Q: What does PBE0-D3(BJ)/SMD//B3LYP-D4 give for the attack of the HO2⁻ anion on the Si-N bond of the silicon nitride model cluster Si(NHSiH3)3-NH2 in aqueous solution, cleaving it with the O-O bond of the anion preserved (extra explicit waters: 3, etchant: 1 M, mechanism: associative) (remark: this method missed its lab check; in ωB97M-V/SMD it lies below a neighboring minimum, so is no barrier from that side)?
A: The Gibbs free energy change from the isolated reactants to transition state 3 (silicon–nitrogen bond scission) at 25 °C is 17.7 kJ/mol.